DFT results

According to HSE06, Sn2SiSe3S in Cm, no. 8 (Cm ordering, 39% unlike pairs) (remark: doubtful: it relaxed to a cell whose proportions differ from the given one's by over 8%) has a cell volume per atom of 32.9 Å³/atom.